DFT results

With DFT (PBEsol), we obtain for A15 V₃Sb [Pm3̄n] a calculated E_gap of 0.0 eV. In the lab, V3Sb (Pm-3n) shows a band gap of 0 eV (A15, a metal, no gap).